At the DFT (r2SCAN) level, ZrCSi2Te8 (P3m1, No. 156) (remark: doubtful: it includes the strain energy of another functional's geometry) shows a formation energy of 0.52 eV per atom.
At the DFT (r2SCAN) level, HfVO4 (P21212) shows a formation energy of -3.24 eV per atom.
According to PET-MAD-S 1.6 (machine-learned potential), Ti3ZrSi2Ge2 (Pmmm, No. 47) has a formation energy of -0.50 eV per atom.
At the rev-vdW-DF2 level, FeSe (iron selenide) (P4/nmm, No. 129) (remark: doubtful) shows a formation energy of -0.28 eV per atom. Measurements on it find a formation enthalpy of -75.3 kJ/mol, or -0.39 eV/atom (298 K).
At the PET-OMAD-S (machine-learned potential) level, Hg4SSe2Te (Amm2, No. 38) shows a formation energy of -0.16 eV per atom.
At the DFT (PBE) level, B2 ZrRh shows a formation energy of -0.77 eV per atom.
At the DFT (PBEsol) level, GeSb2Se4 (I-4m2, No. 119) shows a formation energy of -0.17 eV per atom.
According to r2SCAN+D3(BJ), Cs2GeF6 (Fm-3m) has a formation energy of -3.04 eV per atom.
At the PET-MAD-S 1.6 (machine-learned potential) level, GeSiP2 (R3m, No. 160) (remark: doubtful: it includes the strain energy of another functional's geometry) shows a formation energy of -0.06 eV per atom.
According to optB86b-vdW, Co4GeSi (P-6m2, No. 187) (remark: doubtful: it includes the strain energy of another functional's geometry) has a formation energy of -0.24 eV per atom.
At the PBE+U level, Gd4Ir9Ge5 (R-3m) shows a formation energy of -0.69 eV per atom.
According to DFT-LDA, Ge2Sc4Se3Te5 (R3m, No. 160) has a formation energy of -1.03 eV per atom.